Calculated properties

Within PBEsol+U, yttrium nickel silicide (YNi3Si2) (space group P6/mmm, hexagonal) is found to have an average volume per atom of 14 Å3/atom.

Within r²SCAN, Zr4TaC4 (space group I4/m) is found to have an average volume per atom of 14 Å3/atom.

magnesium tin telluride (MgSn5Te6) (space group C2/m, monoclinic) was studied in PET-OMAD-S (machine-learned potential), where its average volume per atom equals 30 Å3/atom.

scandium iron silicide (ScFeSi) (space group I4/mmm, tetragonal) was studied in GGA-PBEsol, where its average volume per atom equals 15 Å3/atom.

intermetallic Zr2Ag3 (space group P4/nmm, tetragonal) was studied in PET-OMat-S (machine-learned potential), where its average volume per atom equals 20 Å3/atom.

sodium magnesium aluminum selenide (NaMg2AlSe4) (space group I-42m, tetragonal) was studied in WC, where its average volume per atom equals 27 Å3/atom.

Within MACE-MPA-0+D3(BJ) (machine-learned potential), AgBGeO4 (space group I-4, tetragonal) is found to have an average volume per atom of 12 Å3/atom.

Within HSE06, intermetallic ScCrW4 (space group Cm, monoclinic) is found to have an average volume per atom of 16 Å3/atom.